Simulation summary

* HfZrN (Cmmm): DFT-PBE ρ 9.909 g/cm3, mean NN distance 2.247 Å, lattice parameter along the a axis 7.546 Å, c-axis length 3.279 Å, Zr-site bond length averaged over the 3 nearest neighbours 2.271 Å
* Bi2Ga2AlN5 (I-4m2): DFT-PBEsol ρ 7.589 g/cm3, mean NN distance 2.036 Å, lattice parameter along the a axis 3.370 Å, c-axis length 25.22 Å, Bi-site bond length averaged over the 4 nearest neighbours 2.356 Å
* In4C2Ge (R3m): rev-vdW-DF2 ρ 6.335 g/cm3, mean NN distance 2.433 Å, lattice parameter along the a axis 3.583 Å, c-axis length 39.32 Å, In-site bond distance averaged over the first neighbor shell 2.370 Å
* ZrHfC2 (P4/mmm): DFT-PBEsol ρ 9.777 g/cm3, mean NN distance 2.319 Å, lattice parameter along the a axis 3.280 Å, c-axis length 4.638 Å, Hf-site bond length averaged over the 6 nearest neighbours 2.319 Å